Simulation summary

Calculations on Pd<sub>72</sub>MgSi<sub>23</sub> [No. 1] with DFT-r2SCAN yield a volumetric mass density of 9.92 g/cm³, an energy above the convex hull of competing phases of 7 meV atom⁻¹, a crystal binding energy relative to isolated atoms of 4.81 eV/atom and a DOS at the Fermi level of 0.22 per eV per atom.